| Crystal | Functional | Remark | Log10 of the forward rate constant in s⁻¹ (200 °C) | Log10 of the forward rate constant in s⁻¹ (300 °C) | Log10 of the forward rate constant in s⁻¹ (400 °C) | Log10 of the backward rate constant in s⁻¹ (300 °C, per site at unit coverages) |
|---|---|---|---|---|---|---|
| the reaction cyclo[C(CH)CCCCHCH]* → cyclo[C(C)CCCCHCH]* + H* on Ru(10-15) | harmonic transition-state theory on optB88-vdW//rev-vdW-DF2 | the same calculation in rev-vdW-DF2 missed its lab check on barriers | 7.2 | 8.3 | 9.1 | 7.7 |